First-principles data

initially bare wurtzite ZnO(10-10), after adsorbing 8.9 HCl per nm², 1.34 nm² cell by r2SCAN+rVV10 (remark: a rebuilt layer, which a real surface needn't reach) => mean Bader charge (added H bonded to 1 O) 0.61 e, mean H-O bond length (added H bonded to 1 O) 0.976 Å
oxidative addition PtCl2(CO)(g) + CH4(g) → PtH(CH3)Cl2(CO)(g) by r2SCAN-D4//ωB97X-D3(BJ) (remark: the same calculation in ωB97M-V missed its lab check on transition metals' reaction enthalpies; a species has a lower, rearranged form) => reaction enthalpy at 298 K 37.5 kJ/mol
tetragonal P42/nmc HfO2 co-doped with V on 6.25% of cation sites and N on 3.12% of anion sites, stress-free, Hf30V2O62N2 SQS supercell, one configuration by r2SCAN+rVV10 (remark: not checked against measurements; the tetragonal cell is distorted, and is tetragonal only on average) => Hill bulk modulus 212 GPa, Hill shear modulus 47 GPa
cobalt disilicide (Fm-3m), suspended (110)-oriented film, 0.75 nm in thickness,, thickness: 4 atomic layers, adsorbate: F (ordered, top side only), coverage: 5 atoms/nm² by DFT-r2SCAN => height of F above the film's highest atom 1.51 Å, shortest distance from adsorbed F to Si 1.64 Å
the reaction CCCHCCF* → CCCHCC* + F* on Al-terminated θ-CuAl2(001) by optB88-vdW//rev-vdW-DF2 (remark: not checked against measurements) => reaction energy (each species adsorbed separately) -1.45 eV
InAs (F-43m) with Te replacing 3.12% of the As atoms (5.6×10²⁰ cm⁻³), periodic doping, neutral charge state, lattice vectors held at pristine r2SCAN+rVV10 values, SOC off by HSE06 on r2SCAN geometries (remark: not checked against measurements; the sampled k-points may miss some valleys) => Fermi level above the conduction band edge 1.358 eV
Cu (111), bare, reaction pyrrole → C4H4N* + H* (by C-H scission), at a gas pressure of 10 Pa, in a 0.88 nm² simulation cell by transition-state theory on optB88-vdW//r2SCAN+rVV10 (remark: r2SCAN+rVV10 missed its lab check on sticking probabilities; with estimated vibrations) => log10 of the rate constant of the reaction from the adsorbed state in s⁻¹ (250 °C) -0.5
amorphous SiO2 surface with an OH density of 4.1 nm⁻², reaction O-H* + RuCp2 → O-Ru(C5H5)* + CpH (RuCp2 = bis(cyclopentadienyl)ruthenium) at a full inhibitor layer of butylphosphonic acid (bound by BuPO3H2 + OH* → PC4H10O3* + H2O; 3.4 per nm²), A = 1.45 nm² per cell by ωB97M-V//r2SCAN+rVV10 (remark: not checked against measurements; a structure isn't fully relaxed; from a constrained structure, not a true saddle; one patch of a glass that a learned potential made; the slab has a lower form) => transition-state energy (relative to the separated reactants) 6.10 eV, activation barrier (from the adsorbed state) 7.01 eV, shift of the transition-state energy by the inhibitor (inhibited less uninhibited surface, each at its best site) 5.29 eV
wurtzite cadmium monosulfide, W interstitial defect by DD-RSH-CAM (remark: a lower state may be missing; spin-orbit coupling matters here, and is left out; less sure for a partly filled d or f shell; this method missed its lab check) => transition level above valence band (+3/+1) 2.12 eV, transition level below conduction band (+3/+1) 0.69 eV
substitutional I at a site 1.9 Å below the Pd(100) surface by BEEF-vdW on rescaled rev-vdW-DF2 geometries (remark: the same calculation in rev-vdW-DF2 missed its lab check on pure metals) => substitution energy (I taken from gaseous HI minus ½ H2, Pd returned to solid Pd) 0.11 eV, segregation energy (from the like site 3.9 Å deep, negative if this site is favored) -0.09 eV
amorphous In-Ga-Zn oxide (In:Ga:Zn = 1:1:4), O atom (bonded to 1 In, 1 Ga and 1 Zn; 2.72 Å from the defect) at interstitial H (charge -1; as H on metal; nearest metals Zn at 1.6 Å, Zn at 1.7 Å, Zn at 2.9 Å, Ga at 3.2 Å and In at 3.5 Å) by LAK on r2SCAN geometries (remark: such values missed their lab check; a learned potential made the glass; usually not the lowest form at this charge; includes a lasting rearrangement of the glass; the sign means little, as η is near 1) => quadrupole coupling C_Q of ¹⁷O 4.56 MHz
tetragonal (P42/nmc) ZrO2:Y with Y at a cation-site fraction of 6.25% and compensating V_O at an O-site fraction of 1.56%, Zr30Y2O63 SQS supercell, one configuration, matched to the polar phase's (111) plane at -1% biaxial strain, own lowest-energy orientation by r2SCAN+rVV10 (remark: not checked against measurements) => mean optical permittivity 5.04
SiH2I2 on clean β-Ga2O3(010), molecular adsorbate, areal density 0.73 nm⁻² by RPBE-D3//r2SCAN+rVV10 (remark: not checked against measurements; partly dissociated, with a bond stretched by over 18%; the surface is metastable, as it has a lower form; at best metastable, as a reacted form is lower in r2SCAN+rVV10) => adsorption energy (negative if bound) -1.41 eV
a free-standing (111) film of 8 cation layers cut from polar orthorhombic (Pca21) HfO2, polar axis c, in-plane lattice relaxed, with areas as cut, bare by one-shot HSE06 on r2SCAN+rVV10 orbitals and geometries (remark: this method missed its lab check; the k-mesh can miss a band edge) => ionisation energy (from the bulk band edge, polarization's positive face) 6.22 eV, ionisation energy (from the bulk band edge, polarization's negative face) 10.05 eV
the gas-phase dissociative electron attachment e⁻ + InH3(NH3) → InH3⁻ + NH3 by ωB97M-V//ωB97X-D3(BJ) (remark: not checked against measurements) => thermochemical threshold energy at 0 K 0.20 eV
gas-phase dissociative electron attachment e⁻ + AlMe2Et → AlMe2⁻ + C2H5 by B2GP-PLYP-D3(BJ)//ωB97X-D3(BJ) (remark: not checked against measurements) => thermochemical threshold energy at 0 K 2.40 eV
gas-phase reaction Al(tBu)3 → AlH(tBu)2 + Me2C=CH2 by ωB97M(2)//PBE0-D3(BJ) (remark: the same calculation in ωB97M-V missed its lab check) => activation enthalpy at 298 K (one step) 130.5 kJ/mol
carbon (Fd-3m), substitutional O atom, charge -2, atom: O with 2 C at 1.37 Å, part of the defect by PBEsol ΔSCF on r2SCAN geometries (remark: such values missed their lab check) => core-level O 1s binding-energy shift (relative to interstitial O at charge 0) -2.04 eV
bare Ru(0001) versus amorphous Si3N4 with 4.3 NH2 and 4.3 NH per nm², initial uptake of bis(ethylcyclopentadienyl)ruthenium after the inhibitor bis(dimethylamino)dimethylsilane (100 Pa; a full layer wherever it stays), precursor at 10 Pa by transition-state theory on optB88-vdW//r2SCAN+rVV10 (no better than guessing on published processes) (remark: r2SCAN+rVV10 missed its lab check on sticking probabilities; first steps on ideal surfaces, not a film's selectivity; one patch of a glass that a learned potential made; the slab has a lower form; this approach missed its lab check on selectivity; uptake on Ru(0001) is rough; uptake on Si3N4 is rough) => log10 of the uptake rate on Ru(0001) over that on Si3N4 (150 °C) 16.3, log10 of the uptake rate on Ru(0001) over that on Si3N4 (250 °C) 13.1, log10 of the uptake rate on Ru(0001) over that on Si3N4 (350 °C) 11.0
the gas-phase protolysis Pt(MeCp)(CH3)3 + HCOOH → Pt(HCOO)(CH3)3 + MeCpH, MeCpH: 1-methylcyclopentadiene by ωB97M-V//ωB97X-D3(BJ) (remark: this method missed its lab check on transition metals' reaction enthalpies) => reaction enthalpy at 298 K 52.2 kJ/mol, Gibbs energy of reaction at 100 °C and 1 bar 49.0 kJ/mol, Gibbs energy of reaction at 200 °C and 1 bar 47.6 kJ/mol, Gibbs energy of reaction at 300 °C and 1 bar 46.1 kJ/mol, Gibbs energy of reaction at 400 °C and 1 bar 44.5 kJ/mol
Si(001)-2x1:Cl, reaction SiCl2(g) + Cl* → SiCl3* (insertion in a surface bond) at a surface Si atom, A = 2.36 nm² per surface cell by transition-state theory on ωB97M-V//r2SCAN+rVV10 with a CCSD(T) cluster correction (remark: not checked against measurements) => log10 of the rate of crossing the barrier in s⁻¹ (from the gas at 1 Torr, per free site, 400 °C) -1.4, log10 of the rate of crossing the barrier in s⁻¹ (from the gas at 1 Torr, per free site, 600 °C) -0.8, log10 of the rate of crossing the barrier in s⁻¹ (from the gas at 1 Torr, per free site, 800 °C) -0.3, log10 of the rate of crossing the barrier in s⁻¹ (from the gas at 1 Torr, per free site, 1000 °C) 0.0, log10 of the rate constant of crossing the barrier in s⁻¹ (from the adsorbed state, 400 °C) 7.4, log10 of the rate constant of crossing the barrier in s⁻¹ (from the adsorbed state, 600 °C) 8.3
O on N's site in a stack of monoclinic HfO2(001) between TiN(111) electrodes, 0.8 Å from the electrode's outer plane at interface 1, at a site bonded to 6 Ti, 6.3×10¹³ per cm² by LAK (remark: one site in one model; the defect moves or rebonds away from this site; only its sign was checked against measurements) => shift of the electron barrier (positive if the effective work function rises) 0.08 eV
otherwise clean Si(001)-2×1 with one Sb atom at the nearest like top-layer site not bonded to the site, reaction H* + H* → H2(g) (recombinative desorption) at neighbouring atoms of two dimers in one row (Si-H and Si-H), A = 2.36 nm² per surface cell by rev-vdW-DF2//r2SCAN+rVV10 (remark: not checked against measurements; a bare dimer is flat rather than buckled in some state) => reaction energy (to the separated products) 1.58 eV, reaction energy (to the adsorbed products, before desorption) 1.99 eV
CuAl (C2/m), Al vacancy defect, lattice parameter β = 125 deg by DFT-r2SCAN (remark: this method missed its lab check on diffusion in compounds; its lowest form is Cu vacancy plus Cu on Al's site; the path runs obliquely to this direction) => migration barrier (along c) 1.13 eV, activation energy of diffusion, formation plus migration (along c, stoichiometric crystal at 300 °C) 1.98 eV, migration barrier counted from the lowest metastable state on its path (along c) 0.98 eV